Task: estimate the r²SCAN+rVV10 result for AuS (space group C2/m) (at 300 K).
Answer: cutoff frequency for 50% of the phonon heat transport in 100 nm grains 90 cm^-1 and cutoff frequency for 90% of the phonon heat transport in 100 nm grains 141 cm^-1

Task: estimate the r²SCAN+SOC result for holes in rhombohedral sodium niobate (space group R3c).
Answer: thermoelectric power at 900 K and a carrier density of 1e+18 cm⁻³ 900 μV/K, thermoelectric power at 900 K and a carrier density of 1e+19 cm⁻³ 702 μV/K, thermoelectric power at 900 K and a carrier density of 1e+20 cm⁻³ 503 μV/K and thermoelectric power at 900 K and a carrier density of 1e+21 cm⁻³ 304 μV/K